Simulation summary

PBE predicts that FeNi3B4 (Pm, #6) (remark: doubtful: it includes the strain energy of another functional's geometry) has a ΔE_f of -0.29 eV atom⁻¹. PBEsol gives NaVO2S (P4/mmm, #123) a ΔE_f of -1.66 eV atom⁻¹. MACE-MPA-0 (machine-learned potential) predicts that TaSi3Ge4 (P-4m2, #115) has a ΔE_f of 0.30 eV atom⁻¹. PBEsol gives Ru3IrO8 (C2/m, #12) a ΔE_f of -1.10 eV atom⁻¹. PBE gives IrCoCuAl (F-43m) a ΔE_f of -0.26 eV atom⁻¹. PW91 gives Ta3SnS6 (P63/mcm, #193) (remark: doubtful: it includes the strain energy of another functional's geometry) a ΔE_f of -1.06 eV atom⁻¹. PET-OMat-S (machine-learned potential) gives Ti3Ta3C4Si2 (P3m1, #156) a ΔE_f of -0.76 eV atom⁻¹. PBEsol predicts that Ga5BAs6 (P3m1, #156) has a ΔE_f of -0.15 eV atom⁻¹. PBEsol predicts that RuCuGa (I4mm) has a ΔE_f of 0.01 eV atom⁻¹. LAK gives ZrVSi2 (Pmc21) (remark: doubtful: it includes the strain energy of another functional's geometry) a ΔE_f of -0.52 eV atom⁻¹. PBEsol predicts that Mn2AgZn (P4/mmm, #123) has a ΔE_f of 0.21 eV atom⁻¹. PBEsol predicts that Ba3WSe6 (Fm-3m, #225) has a ΔE_f of -1.06 eV atom⁻¹. PBE predicts that MgZn2O3 (I-4m2) (remark: doubtful: it includes the strain energy of another functional's geometry) has a ΔE_f of -1.80 eV atom⁻¹. MACE-MPA-0 (machine-learned potential) gives vysotskite (PdS) (P42/m) a ΔE_f of -0.36 eV atom⁻¹. As measured, it has a formation enthalpy of -75 kJ/mol. PBEsol gives ordered Sc0.5In0.5N (R-3m, #166) a ΔE_f of -0.91 eV atom⁻¹. PBE predicts that Ge2N2O (Cmc21) has a ΔE_f of -0.42 eV atom⁻¹.